PBEsol on HSE06 geometries predicts that Ca on the Al site (CaAl) in α-Al₂O₃ (R3̄c) (charge +1, spin 1, about C1 symmetry, nucleus: Al with 6 O at 1.80 to 2.05 Å, 2.0 Å from the atom with the most spin, mean of 2 alike) has a ²⁷Al quadrupolar coupling constant of 5.01 MHz and a Voronoi atomic spin population ρ of -0.005 electrons.
PBEsol on HSE06 geometries predicts that the Ca–Ge complex (CaAl–GeAl) in wurtzite AlN (P6₃mc) (charge -1, spin 1/2, about C1 symmetry, nucleus: Al with 4 N at 1.88 to 1.90 Å, 5.15 Å from the atom with the most spin) (remark: this charge is never the stable one) has a ²⁷Al quadrupolar coupling constant of 1.76 MHz and a Voronoi atomic spin population ρ of 0.004 electrons.